Computed values

## YMg11Ag (C2/m)
DFT-r2SCAN results
shortest Mg–Ag bond length: 2.86 Å
minimum Mg–Mg interatomic distance: 2.87 Å
shortest Y–Mg bond length: 3.54 Å

## RbKCuCl4 (P21/m)
r2SCAN+rVV10 results
shortest Cu–Cl bond length: 2.20 Å
shortest K–Cl bond length: 3.08 Å
shortest Rb–Cl bond length: 3.27 Å

## Ba4SrAl5Ge (barium strontium aluminum germanide) (P-6m2)
DFT-r2SCAN results
minimum Al–Al interatomic distance: 2.69 Å
shortest Ba–Al bond length: 3.43 Å
shortest Sr–Ge bond length: 3.43 Å

## KNaMgCl4 (potassium sodium magnesium chloride) (P2_1/m)
r2SCAN+rVV10 results
shortest Mg–Cl bond length: 2.30 Å
shortest Na–Cl bond length: 2.80 Å
shortest K–Cl bond length: 3.01 Å